Simulation summary

Formula; Space group; Case; Functional; Remark; Highest zone-center phonon [cm-1]
Na2PbGeSe4; Cm; +2.25% equibiaxial strain in (010), other strain components zero; PBEsol; without LO-TO splitting; 260
Mg2Co3As; R-3m; -; SevenNet-0 (machine-learned potential); without LO-TO splitting; 377